Calculated properties

Within TASK on r²SCAN+rVV10 geometries, 2H-MoS2 (P63/mmc) with Re on 3.12% of the Mo sites (5.8×10²⁰ cm⁻³) (bulk layered crystal, periodic array of neutral dopants, at the undoped r2SCAN+rVV10 lattice, no spin-orbit coupling) (remark: not checked against measurements; the sampled k-points may miss some valleys) is found to have a Fermi level referenced to the CBM in the charged, jellium-compensated undoped cell with as many conduction electrons of 0.016 eV.